Simulation summary

| compound | symmetry | system | functional | remark | result |
|---|---|---|---|---|---|
| Ta4N3 | I4/mmm | vanadium interstitial, NaCl-derived structure with ordered structural vacancies | r2SCAN meta-GGA | not checked against measurements; the ideal crystal is unstable in this method | solution energy of V relative to bulk V 6.24 eV |
| TaN (tantalum(III) nitride) | P-6m2 | La on the Ta site, element-rich limits at μ_i = μ_i(pure element) or where a vacancy formation energy reaches zero, other compounds neglected | PBEsol on r2SCAN geometries | not checked against measurements; a structure wasn't relaxed in its final electronic state; may not be converged with the cell's size | solution energy of La under Ta-rich conditions, relative to bulk La 4.67 eV; solution energy of La under N-rich conditions, relative to bulk La 2.00 eV |
| TiSi2 (titanium disilicide) | Cmcm | Be interstitial | r2SCAN meta-GGA | not checked against measurements | solution energy of Be relative to bulk Be 1.67 eV |
| NiSi2 (nickel disilicide) | Fm-3m | F trapped at a vacancy of Si, F coordinated by 1 Si and 1 Ni, vacancy formation energy included, F referenced to F2 gas and removed Si to elemental Si | r2SCAN meta-GGA | not checked against measurements | solution energy E_sol excluding zero-point energy -1.25 eV; dissolution energy including zero-point vibrational energy -1.22 eV |